DFT results

r2SCAN+rVV10 predicts that C3H5N3O5Sr [Ima2] has a mean atoms-in-molecules (AIM) basin volume for Sr of 16.8 Å³, a mean atoms-in-molecules (AIM) basin volume for C of 3.8 Å³, a mean atoms-in-molecules (AIM) basin volume for O of 15.5 Å³, a mean atoms-in-molecules (AIM) basin volume for N of 12.8 Å³ and a mean atoms-in-molecules (AIM) basin volume for H of 1.8 Å³. DFT-r2SCAN predicts that Ba3LaAg4 [P4/mmm] has a mean atoms-in-molecules (AIM) basin volume for Ba of 30.1 Å³, a mean atoms-in-molecules (AIM) basin volume for La of 25.1 Å³ and a mean atoms-in-molecules (AIM) basin volume for Ag of 35.7 Å³. DFT-r2SCAN gives Fr2RbBiF6 [P21/c] a mean atoms-in-molecules (AIM) basin volume for Fr of 42.5 Å³, a mean atoms-in-molecules (AIM) basin volume for Rb of 25.3 Å³, a mean atoms-in-molecules (AIM) basin volume for Bi of 17.3 Å³ and a mean atoms-in-molecules (AIM) basin volume for F of 18.5 Å³. DFT-r2SCAN predicts that RuRh2Pt3 [P21/m] has a mean atoms-in-molecules (AIM) basin volume for Ru of 13.2 Å³, a mean atoms-in-molecules (AIM) basin volume for Rh of 13.5 Å³ and a mean atoms-in-molecules (AIM) basin volume for Pt of 15.6 Å³. r2SCAN+rVV10 gives C15H17AuBrN5 [P-1] a mean atoms-in-molecules (AIM) basin volume for Au of 32.1 Å³, a mean atoms-in-molecules (AIM) basin volume for C of 9.9 Å³, a mean atoms-in-molecules (AIM) basin volume for N of 12.2 Å³, a mean atoms-in-molecules (AIM) basin volume for H of 6.4 Å³ and a mean atoms-in-molecules (AIM) basin volume for Br of 43.6 Å³. DFT-r2SCAN predicts that Mn3ZnCN [P-3m1] has a mean atoms-in-molecules (AIM) basin volume for Mn of 9.5 Å³, a mean atoms-in-molecules (AIM) basin volume for Zn of 15.9 Å³, a mean atoms-in-molecules (AIM) basin volume for C of 9.8 Å³ and a mean atoms-in-molecules (AIM) basin volume for N of 10.0 Å³. r2SCAN+rVV10 predicts that Cs3HgCl5 [Pnma] has a mean atoms-in-molecules (AIM) basin volume for Cs of 37.9 Å³, a mean atoms-in-molecules (AIM) basin volume for Hg of 22.6 Å³ and a mean atoms-in-molecules (AIM) basin volume for Cl of 34.7 Å³. r2SCAN+U predicts that Li2CoRh2O6 [C2/m] has a mean atoms-in-molecules (AIM) basin volume for Li of 3.1 Å³, a mean atoms-in-molecules (AIM) basin volume for Co of 7.2 Å³, a mean atoms-in-molecules (AIM) basin volume for Rh of 11.3 Å³ and a mean atoms-in-molecules (AIM) basin volume for O of 11.9 Å³. DFT-r2SCAN gives SmRuGe [P4/nmm] a mean atoms-in-molecules (AIM) basin volume for Sm of 20.9 Å³, a mean atoms-in-molecules (AIM) basin volume for Ru of 18.3 Å³ and a mean atoms-in-molecules (AIM) basin volume for Ge of 22.5 Å³. r2SCAN+U predicts that MgZnMoO4 [Imma] has a mean atoms-in-molecules (AIM) basin volume for Mg of 4.5 Å³, a mean atoms-in-molecules (AIM) basin volume for Zn of 10.9 Å³, a mean atoms-in-molecules (AIM) basin volume for Mo of 10.3 Å³ and a mean atoms-in-molecules (AIM) basin volume for O of 13.1 Å³. DFT-r2SCAN predicts that Cs3VO2(SO4)2 [P2/c] has a mean atoms-in-molecules (AIM) basin volume for Cs of 36.4 Å³, a mean atoms-in-molecules (AIM) basin volume for V of 7.6 Å³, a mean atoms-in-molecules (AIM) basin volume for S of 3.7 Å³ and a mean atoms-in-molecules (AIM) basin volume for O of 17.9 Å³. r2SCAN+rVV10 gives Au3Sn2Sb2 [C2/m] a mean atoms-in-molecules (AIM) basin volume for Au of 23.9 Å³, a mean atoms-in-molecules (AIM) basin volume for Sn of 22.3 Å³ and a mean atoms-in-molecules (AIM) basin volume for Sb of 25.7 Å³.